Calculated properties

Ba2Sr5 [C2/c] by r²SCAN -> volume 59.2 Å³/atom
K4PaPu3O12 [I4/mmm] by r²SCAN -> net moment 0.15 μB/atom
Ag3AsO4 [R3c] by r²SCAN -> field gradient Vzz (Ag) 13.5 ×10²¹ V/m², field gradient's asymmetry (Ag) 0.58, field gradient Vzz (As) -1.95 ×10²¹ V/m², field gradient's asymmetry (As) 0.00, quadrupole coupling size (As) 14.6 MHz, highest NQR line (As) 7.32 MHz
PtSbSe [P2_13] by r²SCAN -> reflectance (450 nm) 46 %, reflectance (550 nm) 45 %, reflectance (633 nm) 39 %, reflectance (650 nm) 38 %
Fe2(OH)3Cl [C2/m] by HSE -> sizes of the largest moments within atomic spheres (Fe) 3.48 μB
Ba3Au4P2 [C2/m] by r²SCAN+rVV10 -> interband ε2 (0.5 eV) 8.1, interband ε2 (0.75 eV) 5.0, interband ε2 (1 eV) 4.8, interband ε2 (1.25 eV) 5.9, interband ε2 (1.5 eV) 8.5, interband ε2 (2 eV) 10
Y3RhPd2Sn3 [P-62m] by r²SCAN -> mean Bader basin volume (Y) 15.5 Å³, mean Bader basin volume (Rh) 21.3 Å³, mean Bader basin volume (Pd) 25.6 Å³, mean Bader basin volume (Sn) 24.5 Å³
V2CrFe [Fm-3m] by r²SCAN -> bulk modulus 113 GPa
ScPd6In [P4/mmm] by r²SCAN -> volume 15.8 Å³/atom
K3FeF6 [Fm-3m] by r²SCAN+U -> electrons per atom (filled shells, K 3p) 6.0, band centre from the valence band top (filled shells, K 3p) -10.79 eV, electrons per atom (filled shells, Fe 3d) 5.5, band centre from the valence band top (filled shells, Fe 3d) -4.90 eV, electrons per atom (filled shells, F 2p) 5.8, band centre from the valence band top (filled shells, F 2p) -1.99 eV
Mg8Pd2Sn [C2/m] by r²SCAN -> mean Bader charge (Mg) 1.36 e, mean Bader charge (Pd) -3.99 e, mean Bader charge (Sn) -2.88 e
Y2NiCoO6 [R-3] by r²SCAN+U -> volume 10.6 Å³/atom
Sc7P3 [P6_3mc] by r²SCAN -> plasma frequency 1.16 eV, rms Fermi velocity 1.35 ×10⁵ m/s, resistivity times mean free path 54.3 ×10⁻¹⁶ Ω m², lowest plasma frequency 0.88 eV, highest plasma frequency 1.59 eV, resistivity times mean free path along best axis 30.9 ×10⁻¹⁶ Ω m²
HfCoPdZn [F-43m] by r²SCAN+SOC -> orbital moments (spins along a, Co) 0.065 μB, orbital moments (spins along a, Pd) 0.015 μB, orbital moments (spins along b, Co) 0.062 μB, orbital moments (spins along b, Pd) 0.001 μB
Ba8NiAu2 [C2/m] by r²SCAN+rVV10 -> mean Bader charge (Ba) 0.60 e, mean Bader charge (Ni) -1.59 e, mean Bader charge (Au) -1.61 e
CrNbF6 [I4/mmm] by r²SCAN+U -> distance to the next valence band of its spin 0.43 eV
V2Te3 [R-3c] by r²SCAN -> net moment 0.81 μB/atom
Rb3NaPd2As2 [Pm] by r²SCAN+rVV10 -> volume 28.9 Å³/atom
KMnVCl6 [P312] by r²SCAN+U+rVV10 -> electrons per atom (filled shells, Cl 3p) 5.6, band centre from the valence band top (filled shells, Cl 3p) -2.56 eV
Ag2MnAlSe4 [I-4] by r²SCAN+rVV10 -> bulk modulus 59 GPa
TbMn6Sn6 [P6/mmm] by r²SCAN -> elastic constant (C11) 114 GPa, elastic constant (C12) 23.7 GPa, elastic constant (C13) 29.0 GPa, elastic constant (C33) 151 GPa, elastic constant (C44) 49.3 GPa
NbAgAu2 [P4/mmm] by r²SCAN -> shear modulus 42.2 GPa, Young's modulus 116 GPa, Poisson ratio 0.37, density 14.2 g/cm³, hydrostatic bulk modulus 149 GPa, universal anisotropy index 0.69
Au4SnBi2Sb [I4/mmm] by r²SCAN+rVV10 -> shear modulus 19.0 GPa, Young's modulus 53.2 GPa, Poisson ratio 0.40, density 12.5 g/cm³, hydrostatic bulk modulus 88.8 GPa, universal anisotropy index 15
RbPuTeBr2 [Cmcm] by r²SCAN+rVV10 -> mean electron mass 1.40 m_e